We ran BEEF-vdW on cubic Ba4O3 (P-43m, cubic) (remark: doubtful: the gap is so narrow that the bands may be inverted) and found that its direction-averaged hole mass m_h (harmonic mean) is 0.456 m0.
We ran r²SCAN-L on tetragonal Ta3RuCd2 (P4/mmm, tetragonal) and found that its DOS within ~0.2 eV of E_F is 0.869 states/eV per atom.
We ran GGA-PBEsol on orthorhombic Mg2OS (Pmmn, orthorhombic) and found that its atomic volume is 14 Å³ per atom.
When tetragonal BaZn3Si (I4mm, tetragonal) is calculated with HSE (remark: doubtful: it includes the strain energy of another functional's geometry), the ΔE_f is -0.3 eV atom⁻¹.